Computed values

corundum-type Ti₂O₃ was studied in r2SCAN+rVV10, where its formation energy per atom equals -3.2 eV atom⁻¹. As measured, it has a formation enthalpy of -1521 kJ/mol (trigonal, 298 K).